r2SCAN+rVV10 gives a surface N atom (bonded to 2 H and Si, and to B of the adsorbate; donating an H bond to N; level with the adsorbate-free surface's top heavy atom) beside intact adsorbed BMe3 on β-Si3N4(0001) with 6.0 NH2 and 6.0 NH per nm² (coverage 0.67 per nm²) a minimum N–H bond length of 1.02 Å, a length of the longest nitrogen–hydrogen bond of 1.03 Å, an internuclear distance of the nitrogen-silicon bond of 1.80 Å, a nitrogen–boron bond distance to the adsorbate of 1.69 Å and a H···N hydrogen-bond length (as donor) of 2.01 Å.